a freestanding (100)-oriented HfO2 thin film 6 cation layers thick, cut from the ferroelectric orthorhombic Pca2_1 phase (polar c axis, 1×2 surface cell (51 Å²), unpassivated, 2 Y_Hf + 1 V_O per cell, Y in the surface cation layer) was studied in r²SCAN on r²SCAN+rVV10 geometries (remark: not checked against measurements; the doped film is only metastable), where its solution energy (taking up bixbyite Y2O3 and giving off monoclinic HfO2) equals 0.157 eV per Y and its change on doping in the vacuum-level step (face near the dopants minus far face) equals -1.20 eV.